r²SCAN+rVV10 run on orthorhombic Hg3Te2S (Imm2) finished: formation enthalpy = -0.16 eV/atom